Calculated properties

CeCmPo6 [Amm2]
functional: r2SCAN+rVV10
nearest neighbours (Po–Po): 3.21 Å
nearest neighbours (Cm–Po): 3.33 Å
nearest neighbours (Ce–Po): 3.34 Å

FeNi6Pt [P-6m2]
functional: DFT-r2SCAN
nearest neighbours (Ni–Ni): 2.49 Å
nearest neighbours (Fe–Ni): 2.53 Å
nearest neighbours (Ni–Pt): 2.53 Å

KNaFeCl4 [P21]
functional: r2SCAN+U+rVV10
nearest neighbours (Fe–Cl): 2.30 Å
nearest neighbours (Na–Cl): 2.86 Å
nearest neighbours (K–Cl): 3.07 Å

Ti3PdN [Imma]
functional: DFT-r2SCAN
nearest neighbours (Ti–N): 2.06 Å
nearest neighbours (Ti–Pd): 2.57 Å

Na4Dy3ErSe8 [R-3m]
functional: r2SCAN+rVV10
nearest neighbours (Er–Se): 2.84 Å
nearest neighbours (Dy–Se): 2.85 Å
nearest neighbours (Na–Se): 2.99 Å

BaIn2Bi2 [P63/mmc]
functional: r2SCAN+rVV10
nearest neighbours (In–In): 2.80 Å
nearest neighbours (In–Bi): 2.98 Å
nearest neighbours (Ba–Bi): 3.53 Å

TiVRu2 [P4/mmm]
functional: DFT-r2SCAN
nearest neighbours (Ti–Ru): 2.62 Å
nearest neighbours (V–Ru): 2.62 Å

RuRhPt [I4mm]
functional: DFT-r2SCAN
nearest neighbours (Ru–Rh): 2.61 Å
nearest neighbours (Pt–Pt): 2.70 Å

SrCuVO4(OH) [P212121]
functional: DFT-r2SCAN
nearest neighbours (O–H): 0.98 Å
nearest neighbours (V–O): 1.70 Å
nearest neighbours (Cu–O): 1.91 Å
nearest neighbours (Sr–O): 2.51 Å

NbV2Mn3 [P4/mmm]
functional: DFT-r2SCAN
nearest neighbours (V–Mn): 2.54 Å
nearest neighbours (Nb–Mn): 2.82 Å

Fr3RbTe2O8 [P-3m1]
functional: DFT-r2SCAN
nearest neighbours (Te–O): 1.81 Å
nearest neighbours (Rb–O): 2.83 Å
nearest neighbours (Fr–O): 2.91 Å

AgHfO(PO4) [C2/c]
functional: DFT-r2SCAN
nearest neighbours (P–O): 1.54 Å
nearest neighbours (Hf–O): 2.01 Å
nearest neighbours (Ag–O): 2.20 Å

Rb(O2)3F2 [C2/m]
functional: r2SCAN+rVV10
nearest neighbours (O–O): 1.19 Å
nearest neighbours (O–F): 2.25 Å
nearest neighbours (Rb–F): 2.65 Å

Sc3Se [I-4]
functional: DFT-r2SCAN
nearest neighbours (Sc–Se): 2.77 Å

TlS2AtO8 [C2/m]
functional: DFT-r2SCAN
nearest neighbours (S–O): 1.44 Å
nearest neighbours (At–O): 2.22 Å
nearest neighbours (Tl–O): 2.86 Å

K3HoSi2O7 [P63/mcm]
functional: DFT-r2SCAN
nearest neighbours (Si–O): 1.62 Å
nearest neighbours (Ho–O): 2.23 Å
nearest neighbours (K–O): 2.74 Å